Calculated properties

Task: estimate the rev-vdW-DF2 with HSE06 band edges result for interstitial As in rock-salt PbSe in Fm-3m (with the pure elements as reservoirs) (remark: a lower state may be missing; not checked against measurements).
Answer: defect formation energy E^f for a mid-gap Fermi level 2.40 eV and ground-state defect charge for EF − EV = Eg/2 1 e